Simulation summary

Crystal, Space group, Functional, Energy of formation [eV/atom]
Sc₈Sn₂Te, C2/m, DFT (r2SCAN), -0.5